At the r2SCAN on HSE06 geometries level, Cr_Si in sinoite (Si2N2O) (charge -2, spin 2, about C1 symmetry, nucleus: Cr with 1 O at 1.90 Å and 3 N at 1.97 to 2.10 Å, part of the defect and with the most spin) (remark: not checked against measurements; the sign means little, as η is near 1) shows a ⁵³Cr quadrupolar coupling constant CQ of 16.6 MHz.